ZnBe31O32 (space group P-43m, no. 215), temperature: 300 by Boltzmann equation in r2SCAN => Tr(κL)/3 at room temperature from DFT (r2SCAN) and the Boltzmann transport equation 97.55 W/m·K, lattice thermal conductivity along the least conductive direction at room temperature (r2SCAN) 97.6 W/m·K, lattice thermal conductivity anisotropy ratio κ_max/κ_min at room temperature (BTE, r2SCAN) 1.00, mean relative phonon linewidth at room temperature (BTE, r2SCAN) 0.22 %